Formula, Symmetry, System, Theory, Remark, Result
tetragonal Pd₁₂Au₃Sb, P4/mmm, "neutral Au vacancy (site 1 of 2), 32-atom cell, from the pure elements", GAM, doubtful: it includes the strain energy of another functional's geometry, E_form 1.43 eV
monoclinic Mg₂Cd₄S₂TeSe₃, C2, -, r2SCAN, doubtful, hole effective mass (harmonic mean over directions) 0.490 m_e
tetragonal Hf₂RhZn, P4/mmm, -, r2SCAN+rVV10+SOC, -, calculated energy gap 0.00 eV
monoclinic TiNi₂Te₃, P2₁/m, "neutral Ti antisite on the Te site (next to 2 Ni and 2 Ti), 24-atom cell, from the pure elements", HSE06, doubtful: it includes the strain energy of another functional's geometry, E_form 2.61 eV
monoclinic BaAgF₆(010) surface, C2/m, 11.5 Å film, HSE06, -, calculated energy gap 0.00 eV
cubic CaLaCd₂, Fm-3m, "Sc replacing Ca, 25% Sc", WC, -, N(E) within ~0.4 eV of EF 0.834 states/eV per atom
tetragonal LiCl (lithium chloride), P4₂/mnm, "(110) surface plane, 11.6 Å film", HSE06, -, surface energy σ 0.52 J/m²
ZrTi2In5, I4/mmm, "(100) surface, 10.6 Å film", LDA, -, N(E) within ~0.2 eV of EF 0.861 states/eV per atom